DFT results

Calculations on NbTl2Br2I4 in I4/mmm with PBEsol (remark: without LO-TO splitting) yield a highest zone-center phonon frequency of 264 cm⁻¹.
With PBEsol, we obtain for ordered Ge1.5Si0.5C in Cm (pressurized to 5 GPa) a volume of 14 Å³ per atom.
With PBEsol, we obtain for Pb3PdSr in I4mm a bulk modulus of 54 GPa.
With SevenNet-0 (machine-learned potential), we obtain for PbHgCu2SeTe3 in Cm a volume of 31 Å³ per atom.